At the PBEsol level, ordered Sn0.25Ge0.75 (P-4m2, No. 115) ((110) biaxial strain, ε = +2%) shows a density of states within about 0.2 eV of the Fermi level of 0.067 states/eV per atom, an energy relative to the unstrained cell of 6.015 meV/atom and a mean in-plane stress, positive in tension of 1.886 GPa.
At the r2SCAN level, AuCuSn2 (P-3m1) (+1.6% biaxial strain in the (0001) plane) shows a density of states within about 0.2 eV of the Fermi level of 0.327 states/eV per atom and a mean Fermi velocity of 11.52 10⁵ m/s.
At the PBEsol level, Sr2TiRuO6 (P4/mmm) (+2.4% biaxial strain in the (100) plane) shows a density of states within about 0.2 eV of the Fermi level of 0.355 states/eV per atom, a spin polarisation near the Fermi level of 5.35 % and a largest spin moment on one atom of 0.164 μB.
According to PBE, Al5NiW2 (P4/mmm, No. 123) has a density of states within about 0.2 eV of the Fermi level of 0.564 states/eV per atom, a spin polarisation near the Fermi level of -23.53 % and a largest spin moment on one atom of 0.150 μB.
At the PBE level, FeB-type TiSi (Pnma) (+3.6% shear strain between [010] and [100]) shows a density of states within about 0.2 eV of the Fermi level of 0.318 states/eV per atom, an energy relative to the unstrained cell of 8.856 meV/atom and a shear stress of 5.265 GPa.
At the r2SCAN+rVV10 level, Nb2MoZr2N5 (R3m, No. 160) (remark: doubtful) shows a density of states within about 0.2 eV of the Fermi level of 0.458 states/eV per atom.
According to PBE+D3(BJ), Li2Cd2NP (R3m) (on the lattice of Li2Mg2NP) has a density of states within about 0.2 eV of the Fermi level of 0.043 states/eV per atom.
At the PBEsol level, Nb3HfN4 (P-6m2, No. 187) ((10-10) biaxial strain, ε = -1.5%) shows a density of states within about 0.2 eV of the Fermi level of 0.191 states/eV per atom, an energy relative to the unstrained cell of 11.05 meV/atom and a mean in-plane stress, positive in tension of -10.98 GPa.